When LiAuS2 (P42/mmc) is calculated with r2SCAN+rVV10, the low-frequency dielectric constant is 8.9.